Simulation summary

DFT (PBE) run on Ir₂Co₃Ni (C2/m), +2.4% uniaxial deformation along [001], cell otherwise fixed finished: net magnetic moment = 1.02 μB per atom
DFT (PBEsol) run on CsCl-type HgMn (Pm-3m), +1% uniaxial strain along [001] finished: net magnetic moment = 0.00 μB per atom
DFT (PBE) run on PbCrSn (C222) finished: net magnetic moment = 0.01 μB per atom
DFT (PBE) run on TiNbSe₄ (P-4m2) (remark: doubtful) finished: net magnetic moment = 0.17 μB per atom
PBE+U run on Ni₄SnO₈ (R-3m) finished: net magnetic moment = 0.31 μB per atom
r2SCAN0 run on MnBr₂, sheet finished: net magnetic moment = 1.67 μB per atom
PBE+U run on Tl₅VO₅ (C2/m) finished: net magnetic moment = 0.00 μB per atom
r2SCAN meta-GGA run on body-centered cubic Co finished: net magnetic moment = 1.90 μB per atom [measured: saturation moment per atom = 1.41 μB (bcc)]
DFT (PBEsol) run on HfVTi₂O₈ (P2), at the lattice parameters of HfZrTi₂O₈ finished: net magnetic moment = 0.08 μB per atom
r2SCAN meta-GGA run on MnRu3 (R-3m) (remark: not the ground state) finished: net magnetic moment = 1.49 μB per atom
rSCAN run on MnFeCo2Ni4 (Pmm2) finished: net magnetic moment = 1.58 μB per atom
DFT (PBEsol) run on W3MnCo4P4 (Pm), +0.8% biaxial strain in the (010) plane finished: net magnetic moment = 0.30 μB per atom